Simulation summary

r²SCAN gives Sc2Co5B4 in Fmmm a ΔHf of -0.48 eV per atom. r²SCAN predicts that Hf2ZrNi9 in P4/mmm has a ΔHf of -0.44 eV per atom. r²SCAN predicts that CsPbGaF6 in P312 has a ΔHf of -2.82 eV per atom. r2SCAN+U+rVV10 gives CuNiI4 in C2 a ΔHf of -0.14 eV per atom. r²SCAN predicts that IrPd2Pt3 in C2/m has a ΔHf of 0.02 eV per atom. r2SCAN+rVV10 gives C4H6O6 in P-1 a ΔHf of -0.86 eV per atom. r²SCAN predicts that Ba2Sr3InAl5 in P-6m2 has a ΔHf of -0.33 eV per atom. r²SCAN predicts that Y2InAl2 in P4/mbm has a ΔHf of -0.56 eV per atom. r2SCAN+rVV10 gives Na3AcBi2Se6 in C2/m a ΔHf of -1.24 eV per atom. r²SCAN predicts that Hf3CuZn8 in R3m has a ΔHf of -0.17 eV per atom. r²SCAN predicts that Y2Hf4Al3N3 in C2/c has a ΔHf of -1.22 eV per atom. r2SCAN+rVV10 gives Cs2PbCd2S4 in C2/m a ΔHf of -1.02 eV per atom. r²SCAN predicts that LaCo2C2 in I4/mmm has a ΔHf of -0.14 eV per atom. r²SCAN predicts that MnN in P-1 has a ΔHf of -0.52 eV per atom. r²SCAN predicts that ScZn4Ga in P6/mmm has a ΔHf of -0.23 eV per atom. r2SCAN+rVV10 predicts that Rb2AgTaTe4 in Fddd has a ΔHf of -0.75 eV per atom.